Simulation summary

formula & space group & theory & remark & mean atomic volume [A^3/atom] \\
\hline
Y6P2SbAs3 & Cm & r2SCAN meta-GGA & - & 24.9 \\
tetragonal Pb$_2$SeTe & I4$_1$/amd, #141 & PET-MAD-S 1.6 (machine-learned potential) & - & 32.5 \\
triclinic AgO$_4$Ru & P$\bar{1}$, #2 & DFT (PBEsol) & - & 12.2 \\
orthorhombic Ge$_3$MoSi$_3$W$_2$ & Amm2, #38 & PET-OMAD-S (machine-learned potential) & - & 14.1 \\
hexagonal Fe$_6$GaMn & P$\bar{6}$m2, #187 & PET-OMat-S (machine-learned potential) & - & 11.5 \\
monoclinic Al$_2$Ga$_2$NP$_3$ & Cm, #8 & r2SCAN meta-GGA & - & 17.5 \\
Fe4AsPO11 & P1 & r2SCAN meta-GGA & not the ground state & 11.0 \\
tetragonal Co$_2$Mo$_3$Ru$_{10}$Ta & I4/mmm, #139 & SevenNet-0 (machine-learned potential) & - & 14.2 \\